compound & symmetry & system & functional & remark & formation energy [eV] \\
\hline
SnPb4S3Te2 & Cm & neutral Pb vacancy (site 1 of 4), 30-atom cell, from the pure elements & r2SCAN & doubtful: it includes the strain energy of another functional's geometry & 1.62 \\
Sc3InN4 & Fmmm, No. 69 & neutral N vacancy (VN) (site 1 of 3), 32-atom cell, μ_i = μ_i(pure element) & AM05 & doubtful: it includes the strain energy of another functional's geometry & 2.50 \\
GaAl5P3As3 & P3m1, No. 156 & neutral P antisite on the Ga site (PGa), 48-atom cell, μ_i = μ_i(pure element) & r2SCAN & - & 2.92 \\
silver diphosphide & P2_1/c, No. 14 & neutral Li interstitial (Li(i)), 24-atom cell, μ_i = μ_i(pure element) & PET-OMat-S (machine-learned potential) & - & -0.04 \\
TiZr3SSe7 & P3m1, No. 156 & neutral Zr vacancy (VZr) (site 2 of 3), 36-atom cell, μ_i = μ_i(pure element) & PET-MAD-S 1.6 (machine-learned potential) & doubtful: it includes the strain energy of another functional's geometry & 8.04 \\
YAlO3 & R32 & neutral H interstitial, 40-atom cell, from the pure elements & PBE & doubtful: it includes the strain energy of another functional's geometry & 2.31 \\
SnGeO4 & Cmmm, No. 65 & neutral Ge antisite on the Sn site (GeSn), 24-atom cell, μ_i = μ_i(pure element) & PBEsol & - & 0.11 \\
InGa3Al2N6 & P3m1, No. 156 & neutral Ga vacancy (VGa) (site 2 of 3), 36-atom cell, μ_i = μ_i(pure element) & SevenNet-0 (machine-learned potential) & - & 7.09 \\
TiNbMoSi6 & P2 & neutral Ti-on-Nb antisite, 36-atom cell, from the pure elements & PBEsol & - & -0.14 \\
tungsten disulfide & P6_3/mmc, No. 194 & neutral W vacancy (VW), 24-atom supercell, S-rich conditions & PET-OMAD-S+D3(BJ) (machine-learned potential) & - & 3.15 \\
TaW3N4 & C2, No. 5 & neutral W vacancy (VW) (site 1 of 3), 24-atom cell, μ_i = μ_i(pure element) & LAK & doubtful: it includes the strain energy of another functional's geometry & -3.45 \\
InGaAl2O6 & R3, No. 146 & neutral Ga antisite on the In site (GaIn), 40-atom cell, μ_i = μ_i(pure element) & PBE+D3(BJ) & doubtful: it includes the strain energy of another functional's geometry & -0.84 \\
Ga3AlO6 & Cm, No. 8 & neutral Ga antisite on the Al site (GaAl), 40-atom cell, μ_i = μ_i(pure element) & r2SCAN & doubtful: it includes the strain energy of another functional's geometry & 3.00 \\
Hf2ZrS4Se2 & C2/m, No. 12 & neutral Se antisite on the Hf site (SeHf), 27-atom cell, μ_i = μ_i(pure element) & PBE+D3(BJ) & - & 5.23 \\
In3GaP3As & R3m, No. 160 & neutral As vacancy (VAs), 32-atom cell, μ_i = μ_i(pure element) & PBEsol & - & 2.11 \\
calcium zirconate & P3m1, No. 156 & neutral native O interstitial (O(i)), biaxial ε_∥ = +2%, (0001) plane in the ordered lattice's basis, cell size 30 atoms, μ_i at pure-element values & vdW-DF & doubtful: it includes the strain energy of another functional's geometry & 1.13 \\
Ru4CoNiAl6 & Cmmm, No. 65 & neutral Al vacancy (VAl) (8-fold site), 36-atom cell, μ_i = μ_i(pure element) & PBEsol & - & 4.28 \\
aluminum antimonide & - & neutral Al vacancy (VAl) in a sheet, 36-atom supercell, Al-rich conditions & WC & doubtful: it includes the strain energy of another functional's geometry & -0.03 \\
GeSi7 & C2/m & neutral Li interstitial, 32-atom cell, Si-rich & PET-OMat-S (machine-learned potential) & - & 0.20 \\
MgZn3O4 & Pm-3m, No. 221 & neutral Mg antisite on the Zn site (MgZn), 32-atom cell, μ_i = μ_i(pure element) & PBEsol+D3 & doubtful: it includes the strain energy of another functional's geometry & -2.77 \\
NbTi3O8 & Cmmm, No. 65 & neutral O vacancy (VO) (site 3 of 3), 24-atom cell, μ_i = μ_i(pure element) & r2SCAN & doubtful & 5.82 \\
ZrPtSi & Pnma, No. 62 & neutral native Zr interstitial (Zr(i)), 24-atom cell, μ_i = μ_i(pure element) & PBE & - & 7.83 \\
TiMo3S8 & P-6m2, No. 187 & neutral Mo vacancy (VMo) (site 1 of 2), 36-atom cell, μ_i = μ_i(pure element) & PBE+D3(BJ) & - & 6.97 \\
scandium nitride & I4/mmm, No. 139 & neutral N vacancy (VN), +1.6% biaxial (001) strain, 32-atom supercell, N-rich conditions & PBEsol & - & 3.55 \\
orthorhombic barium disilicide & - & neutral Si vacancy (VSi) (site 3 of 3), 24-atom supercell, Ba-rich conditions & MACE-MPA-0 (machine-learned potential) & - & 0.27 \\
Li8P2BrCl & P2/m, No. 10 & neutral P vacancy (VP) (site 2 of 2), 24-atom cell, μ_i = μ_i(pure element) & PBEsol & - & 3.43 \\
IrNi7Ge2Si6 & Pm, No. 6 & neutral Si antisite on the Ge site (SiGe) (next to 1 Ir, 5 Ni and 2 Si), 32-atom cell, μ_i = μ_i(pure element) & PBE & - & -0.50 \\
CoNi3Si8 & Pm-3m, No. 221 & neutral Si vacancy (VSi), 24-atom cell, μ_i = μ_i(pure element) & PW91 & doubtful: it includes the strain energy of another functional's geometry & 1.28 \\
Sr2TiMnO6 & Fm-3m, No. 225 & neutral Ti antisite on the Sr site (TiSr), 40-atom cell, μ_i = μ_i(pure element) & PBE & not the ground state; doubtful: it includes the strain energy of another functional's geometry & 2.12 \\
InGaBAs3 & P3m1 & neutral In-on-Ga antisite, 24-atom cell, from the pure elements & r2SCAN & - & 0.60 \\
L12 VIr3 & - & neutral Ir antisite on the vanadium site (Ir(V)), 32-atom supercell, V-rich conditions & r²SCAN+rVV10 & - & 3.29 \\
MgCaO2 & R-3m, No. 166 & neutral native O interstitial (O(i)), 28-atom cell, μ_i = μ_i(pure element) & PBEsol & - & 1.62 \\